DFT results

Task: estimate the BLYP result for α-nickel(II) molybdate [C2/m].
Answer: net moment 0.33 μB per atom

Q: What does DFT (r2SCAN) give for Ti₄Ru₂Fe₄Ir₂Zn₃Ga [Fmm2] (remark: doubtful)?
A: The net moment is 0.39 μB per atom.

Q: What does DFT (PBEsol) give for Fe2CoPt3Ni2 [R3m]?
A: The net moment is 1.18 μB per atom.

Q: What does DFT (r2SCAN) give for Co2Pt3Pd2 [C2/m] (spins alternating (010) planes) (remark: doubtful: the cell isn't fully relaxed)?
A: The net moment is 0.00 μB per atom.

Q: What does TASK give for Fe₃Al₂Si [P-3m1] (+2% biaxial strain in the (0001) plane) (remark: doubtful: the run may have ended in a false, metastable or unconverged electronic or spin state)?
A: The net moment is 0.84 μB per atom.

Task: estimate the BEEF-vdW result for WIr₃Co₂ [C2/m] (-2.25% uniaxial strain along [001]).
Answer: net moment 0.42 μB per atom

Q: What does AM05 give for CoPdAu2In [P3m1] (+2% uniaxial strain along [0001])?
A: The net moment is 0.00 μB per atom.

Task: estimate the N12 result for Fe₆GaSi [P-6m2].
Answer: net moment 1.50 μB per atom

Task: estimate the r2SCAN+rVV10 result for Ti₂NbMoSe₈ [Cm].
Answer: net moment 0.09 μB per atom

Q: What does WC give for CoNi5Ir [I4mm]?
A: The net moment is 0.66 μB per atom.

In experiments on unstrained CuCr2Se4 (normal spinel, Fd-3m), the saturation moment per atom is 0.706 μB.
Task: estimate the DFT (LDA) result for spinel CuCr₂Se₄ (-2.25% uniaxial strain along [111]).
Answer: net moment 0.74 μB per atom

Q: What does MS2 give for LiTiZr2O6 [I4/m] (on the lattice of LiTiPb2O6)?
A: The net moment is 0.10 μB per atom.

Task: estimate the MS-PBEl result for H₄NiO₂F₂ [C2/m].
Answer: net moment 0.22 μB per atom

Q: What does hybrid DFT (HSE06) give for W₂MoCrN₄ [P-62m] (remark: doubtful)?
A: The net moment is 0.26 μB per atom.

Task: estimate the optPBE-vdW result for Mg2Ti3GaO8 [R-3m].
Answer: net moment 0.19 μB per atom

Task: estimate the DFT (PBEsol) result for dichromium triselenide [P-31c] (+3% biaxial strain in the (0001) plane, other dimensions held).
Answer: net moment 1.20 μB per atom

Task: estimate the rSCAN result for CaCrF₆ [R-3m] (on the lattice of SrCrF6).
Answer: net moment 0.25 μB per atom

Q: What does hybrid DFT (HSE06) give for Fe₃Pt₂Ni [C2/m] (at 3 GPa)?
A: The net moment is 1.87 μB per atom.

Task: estimate the hybrid DFT (HSE06) result for manganese dichloride [Cmc2₁].
Answer: net moment 0.00 μB per atom

As measured, unstrained MnGe (B20, P213) has a saturation moment per atom of 0.95 μB (in a saturating field, 5 K, approximate; field-induced technical saturation above about 13 T, helimagnet, magnetization curves).
Q: What does HSE12s give for B20-type manganese monogermanide (-1.5% uniaxial strain along [001])?
A: The net moment is 1.54 μB per atom.

Q: What does PBEsol+U give for Fe-langasite Ba₃Fe₃Si₂TaO₁₄ (spins up-up-down)?
A: The net moment is 0.22 μB per atom.

Q: What does GAM give for Ba2MnP2O8 [C2/m] (+0.8% biaxial strain in the (001) plane)?
A: The net moment is 0.38 μB per atom.

Q: What does HSEsol give for CsTmO₂ [R-3m]?
A: The net moment is 0.50 μB per atom.

Task: estimate the DFT (r2SCAN) result for RbFeGaF₆ [P312] (+2.4% shear strain between [0001] and [1-100]).
Answer: net moment 0.44 μB per atom